Computed values

Crystal; Symmetry; Method; Remark; Volume [Å³ per atom]
MgMnNi₂C; No. 123; PET-OMat-S (machine-learned potential); not the ground state; 11